Task: estimate the detailed balance with unit sticking on optB88-vdW//rev-vdW-DF2 result for Al(iPr-amd)Cl2 adsorbed on Al/Cu-terminated η2-CuAl(001) (axes b < c < a) (iPr-amd: N,N'-diisopropylacetamidinate) (remark: the same calculation in rev-vdW-DF2 missed its lab check on binding energies).
Answer: log10 k_des(200 °C) in s⁻¹ 0.5, log10 k_des(300 °C) in s⁻¹ 3.8 and log10 k_des(400 °C) in s⁻¹ 6.0